| Crystal | Symmetry | Method | Result |
|---|---|---|---|
| Zr2CuSi | I41md | r2SCAN | V/N 17.9 Å3/atom |
| Na9Fe4Mo5O24(PO4) | R3m | r2SCAN+U | density ρ 3.76 g/cm^3; E_hull (compound itself excluded from the hull) 33 meV/atom |
| Li6Fe5CoAs6 (lithium iron cobalt arsenide) | C222, orthorhombic | r2SCAN | density ρ 4.94 g/cm^3; E_hull (compound itself excluded from the hull) 14 meV/atom; cohesive energy 3.52 eV/atom; D(E_F) 0.17 per eV per atom |
| SrCr2ReO6 | R-3 | r2SCAN+U | density ρ 5.77 g/cm^3; E_hull (compound itself excluded from the hull) 89 meV/atom |